{"formula": "extra copper atom in porous organosilicate glass (SiCOH) with a 2:3 methyl-to-Si ratio", "case": "lowest-energy site per supercell, averaged over supercells", "xc": "r²SCAN", "remark": "not checked against measurements; the glass is a bond-switching model", "(+1/−1) charge transition level above the VBM [eV]": 4.10}
{"formula": "free-standing 1T-PtSe2 monolayer with an Ni interstitial inside the layer", "xc": "r²SCAN+rVV10+SOC", "remark": "the same atoms are lower as another defect; such values missed their lab check", "(+1/0) charge transition level above the VBM [eV]": -0.13, "(+1/0) charge transition level below the CBM [eV]": 1.53, "ε(+1/0) vs. vacuum [eV]": -5.88}
{"formula": "N_S point defect in suspended monolayer 1T-PtS2", "xc": "dielectric-dependent range-separated hybrid r²SCAN", "remark": "such values missed their lab check", "(+1/0) charge transition level above the VBM [eV]": 0.19, "(+1/0) charge transition level below the CBM [eV]": 2.97, "ε(+1/0) vs. vacuum [eV]": -7.08, "(0/−1) charge transition level above the VBM [eV]": 2.45, "(0/−1) charge transition level below the CBM [eV]": 0.71, "ε(0/-1) vs. vacuum [eV]": -4.82}
{"formula": "Pt on N's site in free-standing monolayer h-BN", "xc": "rev-vdW-DF2", "remark": "such values missed their lab check", "(+1/0) charge transition level above the VBM [eV]": 1.32, "ε(+1/0) vs. vacuum [eV]": -4.65, "(0/−1) charge transition level above the VBM [eV]": 4.02, "ε(0/-1) vs. vacuum [eV]": -1.95}
{"formula": "beta-Si3N4", "case": "O_i–H_i pair, net magnetization 1 μB (q = 0), 0 μB (q = -1), metastable geometry for q = 0", "xc": "HSE06", "remark": "one charge is never the lowest (negative U)", "(0/−1) charge transition level above the VBM [eV]": 1.10, "(0/−1) charge transition level below the CBM [eV]": 4.67}
{"formula": "CuAu-I ordered InGaAs2", "sg": "P-4m2", "case": "vacancy of In next to interstitial H, an ordered alloy, in its lowest form at each charge", "xc": "DD-r²SCAN", "remark": "not checked against measurements", "(0/−1) charge transition level above the VBM [eV]": 0.05, "pressure coefficient of the energy separation from the VBM up to the (0/-1) level [meV/GPa]": 7, "shift per unit pressure of the (0/-1) trap depth measured from the conduction band edge, E_C − E_T [meV/GPa]": 92}
{"formula": "wurtzite GaN", "sg": "P63mc", "case": "interstitial Rh, net spin 1 μB at charge +2 and 2 μB at charge +1", "xc": "HISS", "remark": "this method missed its lab check", "(+2/+1) charge transition level above the VBM [eV]": 1.73, "(+2/+1) charge transition level below the CBM [eV]": 2.33}
{"formula": "zircon-type HfSiO4", "case": "P_Si defect, total magnetization (μB): 1 for q = -2, 0 for q = -3", "xc": "r²SCAN", "remark": "one charge is never the lowest (negative U); it has rearranged away from the named sites; this method missed its lab check", "(−2/−3) charge transition level above the VBM [eV]": 5.02, "(−2/−3) charge transition level below the CBM [eV]": 0.98}
{"formula": "one excess La atom in hydrogenated a-SiN at 20 at.% H", "case": "lowest-energy site per supercell, averaged over supercells", "xc": "r²SCAN+rVV10 on r²SCAN geometries", "remark": "not checked against measurements; the glass is a bond-switching model; charge or spin leaves the guest in some cells; the guest binds to a flaw of the glass in some cells", "(+1/0) charge transition level above the VBM [eV]": 3.07}
{"formula": "corundum (Al2O3)", "case": "Mo_Al defect", "xc": "DD-RSH-CAM", "remark": "less sure for a partly filled d or f shell; a charge may not be stable; the host's gap may be too wide", "(−1/−2) charge transition level above the VBM [eV]": 9.12, "(−1/−2) charge transition level below the CBM [eV]": 0.86, "(−2/−3) charge transition level above the VBM [eV]": 9.28, "(−2/−3) charge transition level below the CBM [eV]": 0.70}
{"formula": "Ta3N5", "sg": "Cmcm", "case": "interstitial Na", "xc": "DD-RSH-CAM + a hydrogenic model with r²SCAN's band mass", "remark": "a lower state may be missing; this method missed its lab check", "(+1/0) charge transition level above the VBM [eV]": 2.30, "(+1/0) charge transition level below the CBM [eV]": 0.00}
{"formula": "free-standing 2H-MoS2 monolayer with F replacing one S atom and a neighbouring S atom missing from the same plane", "xc": "HSE06", "remark": "such values missed their lab check", "(+1/0) charge transition level above the VBM [eV]": 0.77, "(+1/0) charge transition level below the CBM [eV]": 1.45, "ε(+1/0) vs. vacuum [eV]": -5.60, "(0/−1) charge transition level above the VBM [eV]": 1.93, "(0/−1) charge transition level below the CBM [eV]": 0.30, "ε(0/-1) vs. vacuum [eV]": -4.45}